First-principles data

| Crystal | Symmetry | System | Functional | Remark | Result |
|---|---|---|---|---|---|
| 0.25 ML O(fcc)/Ir(111)-(2×2) | - | Al atom (bonded to 2 C and Cl, and to O of the surface) of intact adsorbed AlMe2Cl, adsorbate coverage of 0.98 per nm² | r2SCAN ΔSCF on r2SCAN+rVV10 geometries | its lab check passed, but had no case like this; its calibration, in a metal, may not carry over; at best metastable, as a reacted form is lower | Al 2p3/2 XPS peak position on a Fermi-referenced binding-energy scale calibrated with one measured line 72.58 eV |
| Rh | Fm-3m, #225 | In solute substituting for Rh at the 60° dislocation with Burgers vector 1/2⟨110⟩, b = 1/2⟨110⟩, line direction ⟨110⟩, slip plane (111), defect spacing of 8.0 Å along the line | PBEsol | the same calculation in r2SCAN missed its lab check in other metals | dislocation binding energy E_b (E_b > 0 means attraction) 0.71 eV |